rev-vdW-DF2 gives the band of the Si-H stretch of SiH bonded to three Si (2 modes per cell) at the reacting site after the step Cl* + H* → HCl(g) (at two bonded surface atoms (Ge-Cl and Ge-H)) on otherwise H-covered Si(110) (1.3 nm² cell) (remark: not checked against measurements; the product may have lower forms) an infrared intensity (per cell, field normal to the surface) of 25 km/mol. DFT-PBEsol gives the band of the antisymmetric Si-O stretch of O bonded to two Si (the higher in wavenumber of 2 such; one mode per cell) at the reacting site after the step O-H* + O-SiCl3* → (O)2SiCl2* + HCl (earlier: SiCl4 binds at O-H and loses Cl as HCl) on OH-terminated amorphous SiO2 (4.1 OH nm⁻²) (1.5 nm² cell) (remark: not checked against measurements; one small patch, and a learned potential made the glass; the product may have lower forms) an infrared intensity (per cell, field normal to the surface) of 260 km/mol. rev-vdW-DF2 gives the band of the symmetric Si-C stretch of CH3 bonded to Si (mixed with the rock of CH3 bonded to Si; 2 modes per cell) at the reacting site after the step N-H* + SiMe3(NMe2) → N-SiMe2(NMe2)* + CH4 on (0001)-oriented β-Si3N4 with 6.0 NH2 and 6.0 NH surface species per nm² (1.5 nm² cell) (remark: not checked against measurements; the product may have lower forms) an infrared intensity (per cell, field normal to the surface) of 4.4 km/mol.